We ran LDA on the (110) face of IrRuO4 (space group #109) (d_slab = 6.7 Å) and found that its N(E) within ~0.2 eV of EF is 0.770 states/eV per atom. When In8TeS2Se5 (space group #6) is calculated with rVV10 (remark: without LO-TO splitting), the ω_max(Γ) is 266 cm-1. When Zn8Hf (space group #139) is calculated with optB86b-vdW, the N(E) within ~0.2 eV of EF is 0.338 states/eV per atom. When Cl_S in ordered WS0.5Te1.5 (space group #31) (on 1 of 4 sublattice sites) is calculated with HSE06 (remark: doubtful: it includes the strain energy of another functional's geometry), the substitutional energy is 1.7 eV. We ran HSE06 on the (10-10) face of NiPd2Te6 (space group #162) (d_slab = 6.0 Å) and found that its N(E) within ~0.2 eV of EF is 0.454 states/eV per atom. We ran r2SCAN on neutral Si_Ge (6-fold site) in SnGe3Si2N8 (space group #12) (pure-element reservoirs, 28-atom supercell) and found that its E_f is -2.4 eV. We ran r2SCAN on Ge substituting for Si in orthorhombic BeSiN2 (space group Pna21) (1 in 8) and found that its cell length a is 4.992 Å, its lattice parameter b is 5.762 Å, its c lattice constant is 4.694 Å, its average nearest-neighbor distance at the 4-coordinate dopant site is 1.837 Å and its relative change in volume per atom is 1.251 %. When Hf substituting for Y (14-fold site) in Y6PtIn2 (space group P-62m) (1 in 18) is calculated with r2SCAN, the cell length a is 8.629 Å, the c lattice constant is 3.907 Å, the average nearest-neighbor distance at the 2-coordinate dopant site is 2.626 Å and the relative change in volume per atom is -1.153 %. We ran r2SCAN on the (110) face of AuSbTe (space group #15) (d_slab = 12.6 Å) and found that its ionization potential is 4.9 eV. We ran MACE-MPA-0 (machine-learned potential) on the (0001) face of Al4Ir2Mn (space group #166) (d_slab = 6.7 Å) and found that its surface formation energy is 1.6 J/m2. We ran r2SCAN on neutral V_Pt (next to 6 Te) in PtSeTe (space group #164) (pure-element reservoirs, 36-atom supercell) (remark: doubtful: it includes the strain energy of another functional's geometry) and found that its E_f is 2.5 eV. We ran PET-OMat-S (machine-learned potential) on the (11-20) face of InCuSc (space group #194) (d_slab = 4.5 Å) and found that its surface formation energy is 1.2 J/m2. When neutral V_Sr in Fe2SrPAs (space group #107) (pure-element reservoirs, 25-atom supercell) is calculated with HSE06 (remark: doubtful: it includes the strain energy of another functional's geometry), the E_f is 3.4 eV. We ran LDA on the (100) face of stishovite (silicon dioxide) (d_slab = 10.5 Å) and found that its ionization potential is 8.9 eV. Experiment gives SiO2 (amorphous) an ionisation energy of 9.4 eV. We ran r2SCAN on the (101) face of PtIrZr4 (space group #124) (d_slab = 4.2 Å) and found that its N(E) within ~0.2 eV of EF is 1.168 states/eV per atom. We ran r2SCAN on a two-dimensional crystal of TlRuOCl4 (space group #12) (1-layer slab) (remark: doubtful) and found that its N(E) within ~0.2 eV of EF is 0.421 states/eV per atom. We ran GAM on Cu_Co (site 2 of 2) in Co2CaP2 (space group #154) (on 1 of 12 sublattice sites) (remark: doubtful: it includes the strain energy of another functional's geometry) and found that its substitutional energy is 1.4 eV. When Sb_Sn (site 2 of 3) in Sn6Pd6Ca (space group #12) (on 1 of 12 sublattice sites) is calculated with HISS, the N(E) within ~0.4 eV of EF is 0.304 states/eV per atom. When the (110) face of Ru5V4Zr (space group #123) (d_slab = 8.4 Å) is calculated with GAM, the N(E) within ~0.2 eV of EF is 1.082 states/eV per atom. When neutral Zr_Al in Al3NiRhIrZr3 (space group #143) (pure-element reservoirs, 27-atom supercell) is calculated with HSE06 (remark: doubtful: it includes the strain energy of another functional's geometry), the E_f is 1.6 eV. We ran BEEF-vdW on the (110) face of SnCuNi4 (space group #12) (d_slab = 13.0 Å) and found that its E_vac − EF is 4.8 eV. We ran r2SCAN on Y substituting for Ca in CaScNi2Al4 (space group Amm2) (1 in 4) and found that its N(E) within ~0.4 eV of EF is 0.455 states/eV per atom. We ran r2SCAN+SOC on the (101) face of CuAu2Sc3 (space group #123) (d_slab = 9.4 Å) (remark: doubtful: it includes the strain energy of another functional's geometry) and found that its surface formation energy is 1.6 J/m2. When In3Ca4 (space group #148) is calculated with HSE06, the calculated energy gap is 0.0 eV.